Simulation summary

[r²SCAN+rVV10] Bi (Pmmn): Bader volume averaged over Bi sites = 34.7 Å³
[DFT-r2SCAN] ScMg3Rb2F12 (R-3m, No. 166): Bader volume averaged over Rb sites = 30.7 Å³, Bader volume averaged over Mg sites = 4.3 Å³, Bader volume averaged over Sc sites = 8.0 Å³, Bader volume averaged over F sites = 16.2 Å³
[r²SCAN+rVV10] HgCe3K3Se8 (C2/m, No. 12): Bader volume averaged over K sites = 22.1 Å³, Bader volume averaged over Ce sites = 20.2 Å³, Bader volume averaged over Hg sites = 24.8 Å³, Bader volume averaged over Se sites = 39.1 Å³
[DFT-r2SCAN] AlScB4 (Pbam, No. 55): Bader volume averaged over Sc sites = 9.7 Å³, Bader volume averaged over Al sites = 4.2 Å³, Bader volume averaged over B sites = 10.5 Å³
[DFT-r2SCAN] ordered Sr0.5Ca0.5ZnIn (P-3m1, No. 164): Bader volume averaged over Sr sites = 21.9 Å³, Bader volume averaged over Ca sites = 14.1 Å³, Bader volume averaged over Zn sites = 25.0 Å³, Bader volume averaged over In sites = 33.6 Å³
[DFT-r2SCAN] IrRhCaO6 (P-31c, No. 163): Bader volume averaged over Ca sites = 12.3 Å³, Bader volume averaged over Rh sites = 10.8 Å³, Bader volume averaged over Ir sites = 11.0 Å³, Bader volume averaged over O sites = 13.4 Å³
[DFT-r2SCAN] ScHf3Ni2 (Pmc21): Bader volume averaged over Sc sites = 11.9 Å³, Bader volume averaged over Hf sites = 16.9 Å³, Bader volume averaged over Ni sites = 23.3 Å³
[DFT-r2SCAN] TiMgY2N (P4/mmm, No. 123): Bader volume averaged over Y sites = 19.2 Å³, Bader volume averaged over Mg sites = 24.0 Å³, Bader volume averaged over Ti sites = 24.6 Å³, Bader volume averaged over N sites = 15.5 Å³
[r²SCAN+rVV10] Cs2P3Se6 (P21/c): Bader volume averaged over Cs sites = 38.0 Å³, Bader volume averaged over P sites = 17.1 Å³, Bader volume averaged over Se sites = 36.9 Å³
[DFT-r2SCAN] AlMo2TiC2 (P63/mmc, No. 194): Bader volume averaged over Ti sites = 7.6 Å³, Bader volume averaged over Mo sites = 15.5 Å³, Bader volume averaged over Al sites = 13.1 Å³, Bader volume averaged over C sites = 10.4 Å³
[DFT-r2SCAN] Pd2ZrLa (P4/mmm, No. 123): Bader volume averaged over La sites = 23.1 Å³, Bader volume averaged over Zr sites = 14.0 Å³, Bader volume averaged over Pd sites = 24.5 Å³
[r²SCAN+rVV10] ReNaKCl6 (P-31c, No. 163): Bader volume averaged over K sites = 21.5 Å³, Bader volume averaged over Na sites = 9.2 Å³, Bader volume averaged over Re sites = 13.4 Å³, Bader volume averaged over Cl sites = 33.5 Å³